Simulation summary

Crystal & Symmetry & Theory & Computed E$_g$ [eV] & measured \\
\hline
monoclinic BaP$_2$ & P2$_1$/c & HSE06 & 1.12 & - \\
trigonal SiSe$_2$ & P$\bar{3}$m1 & HSE06+D3 & 1.04 & SiSe2 (phase not stated): band gap = 2.4 eV \\